First-principles data

When Ag substituting for Co at the Σ11 (113)[1-10] symmetric tilt grain boundary in fluorite CoSi2 (substituting on the most open Co site, one solute atom per 0.94 nm²) is calculated with r2SCAN (remark: not checked against measurements), the energy change on moving the solute from a substitutional site in bulk CoSi2 to the segregation site is -0.72 eV.
We ran LAK on r2SCAN geometries on an O atom (bonded to 2 In and 1 Ga; 3.85 Å from the defect) at interstitial H (charge +1; as a hydroxyl; nearest metals In at 2.4 Å, Ga at 2.6 Å, In at 2.7 Å, In at 2.9 Å and Ga at 3.2 Å) in amorphous indium gallium oxide with an atomic In:Ga ratio of 3:1 (remark: such values missed their lab check; a learned potential made the glass) and found that its C_Q (e²qQ/h) of ¹⁷O is 5.54 MHz.
When As substituting for Si at the Σ5 (210)[001] symmetric tilt grain boundary in diamond-cubic Si (charge state 0, one solute atom per 0.99 nm²) is calculated with PBEsol (remark: not checked against measurements; a carrier is delocalized, so it depends on the cell's size), the solute binding energy at the most stable site relative to a substitutional site in bulk Si, negative if bound is -0.09 eV.
When the reaction CH3N(C)CH* → CH3NC* + CH* on Rh(111) is calculated with harmonic transition-state theory on RPBE//rev-vdW-DF2, the log10 of the forward rate constant in s⁻¹ at 200 °C is 5.7, the log10 of the forward rate constant in s⁻¹ at 300 °C is 7.0, the log10 of the forward rate constant in s⁻¹ at 400 °C is 7.9 and the log10 of the site-normalized backward rate constant in s⁻¹ at unit coverages, 300 °C is -2.5.
When *CH2CHCCH → *CHCHCCH + *H over Mo(110) is calculated with harmonic transition-state theory on optB88-vdW//rev-vdW-DF2 (remark: the same calculation in rev-vdW-DF2 missed its lab check on barriers), the log10 of the forward rate constant in s⁻¹ at 200 °C is 8.7, the log10 of the forward rate constant in s⁻¹ at 300 °C is 9.6, the log10 of the forward rate constant in s⁻¹ at 400 °C is 10.1, the log10 of the site-normalized backward rate constant in s⁻¹ at unit coverages, 300 °C is 5.7 and the log10 γ at 300 °C, γ = reaction probability per gas-surface collision is 0.0.
We ran rev-vdW-DF2 on C6* (chain) → CCCC* + C2* on Al/Co-terminated CoAl(110) (chain-C6: a chain of bare carbon atoms) (remark: not checked against measurements; the program warned about an electronic state) and found that its ΔE of reaction with adsorbates at infinite separation is 0.03 eV.
When an O atom (bonded to 2 In and 2 Ga; 3.09 Å from the defect) at interstitial H (charge +1; as a hydroxyl; nearest metals Zn at 2.3 Å, In at 2.6 Å, Ga at 2.6 Å, Zn at 2.7 Å and In at 3.0 Å) in InGaZnO4 (amorphous, quench rate = 270 K/ps) is calculated with LAK on r2SCAN geometries (remark: such values missed their lab check; a learned potential made the glass), the C_Q (e²qQ/h) of ¹⁷O is 2.78 MHz.
When Ti on Y's site in YAl3N4 (space group Cm) (an ordered alloy) is calculated with HSE06 (remark: a further charge may be stable; this method missed its lab check), the maximum stable charge state, q_max is 1 e and the minimum stable charge state is 0.00 e.
We ran PBEsol on HSE06 geometries on B(C) in 4H-SiC (space group P6_3mc) (4H polytype, charge +1, spin 1, on the quasi-cubic site of C, about Cs symmetry, nucleus: Si with 3 C at 1.88 to 1.89 Å and 1 B at 1.93 Å, 1.93 Å from the atom with the most spin) (remark: the ground state is unsure; the isotropic part lacks core polarization) and found that its ²⁹Si a_iso is 11.3 MHz and its anisotropic HF interaction constant b for ²⁹Si (defined by A∥ = a + 2b) is 0.27 MHz.
When the etch step F(g) → F (on the site's own Si), with the surface's Ge-Si (the named bond) parted (the first reaction of F• near the Si-Ge dimer bond of (*Ge)2(*GeF)SiF) on Si0.5Ge0.5(100)-(2×1) slab with every dimer atom bonded to a single F (1.22 nm² cell, Si site starting with one 1.59 Å bond to F and 2.38, 2.39 and 2.46 Å bonds to Ge) is calculated with r2SCAN+rVV10 (remark: this method missed its lab check on barriers; a barrierless path may exist; a lower path may exist; another bond may react more easily; its electronic state is in doubt; one random arrangement of the alloy; semilocal DFT tends to lower or remove radicals' barriers; the etchant has already bound at the start; the saddle may be that of another motion), the activation energy from the initial state is 0.38 eV and the relative energy of the transition state, with the separated reactants as zero is -2.61 eV.
When a shorted capacitor of (0001)-oriented wurtzite-type AlN with (001)-oriented, NbO2-terminated SrNbO3 electrodes (cubic-phase perovskite SrNbO3 strained onto a film of 8 cation planes, atomically abrupt contacts, single-domain state) is calculated with LDA on r2SCAN+rVV10 geometries (remark: not checked against measurements; the electrode is strained by up to 5.7%; an electrode reconstructed), the E⊥ in the film (normal to the film plane, negative if opposing P) is -2.1 MV/cm.
We ran LAK on MoSi2-type Au2Al (r2SCAN lattice parameters and atomic positions) (remark: the lattice has imaginary phonons at 295 K in one or more functionals) and found that its average Fermi velocity is 13.3 ×10⁵ m/s.
When La-doped monoclinic ZrO2 (P21/c) with 6.25% of cation sites doped, charge-compensating O vacancies on 1.56% of O sites and uncompensated O vacancies on a further 3.12% (fully relaxed, single Zr30La2O61 SQS) is calculated with r2SCAN+rVV10, the effective coordination number (ECN) of La is 5.6, the mean interatomic distance from La to its bonded neighbors is 2.391 angstrom, the effective coordination number (ECN) of Zr is 6.4, the mean interatomic distance from Zr to its bonded neighbors is 2.140 angstrom, the effective coordination number (ECN) of O is 3.3 and the mean interatomic distance from O to its bonded neighbors is 2.145 angstrom.
When an O vacancy with added Cl near the interface of amorphous HfO2 on amorphous InGa3Zn2O8 (0.7 Å into the amorphous InGa3Zn2O8 from interface 1) is calculated with r2SCAN (remark: one site in one model; a nearby site is lower; a lower state of another sort isn't counted; a lower structure may be missing; not checked against measurements), the passivation reaction energy referenced to Cl2 molecules, with the Fermi level at mid-gap of amorphous InGa3Zn2O8 (negative = exothermic) is -0.41 eV and the defect passivation energy using HCl precursor, 1/2 H2 released, mid-gap Fermi level of amorphous InGa3Zn2O8 (negative = energy released) is 0.56 eV.
We ran PBEsol on randomly distributed substitutional Si on Ti sites in TiN (space group Fm-3m) (6% of Ti sites, equivalent to 2.9 per 100 total lattice sites) and found that its d_min(Si–Si) is 2.89 angstrom, its shortest Si–Ti distance is 2.88 angstrom, its shortest Si–N distance is 1.83 angstrom, its d_min(Ti–Ti) is 2.88 angstrom, its shortest Ti–N distance is 2.05 angstrom and its d_min(N–N) is 2.61 angstrom.
We ran r2SCAN+rVV10//rev-vdW-DF2 on the loss of one H atom from adsorbed AlHI to the Al/Ir-terminated IrAl(110) surface, leaving AlI* and H* (remark: the same calculation in rev-vdW-DF2 missed its lab check; a bond is so stretched that an adsorbate may be little more than its pieces) and found that its activation barrier relative to the adsorbed reactant is 0.14 eV.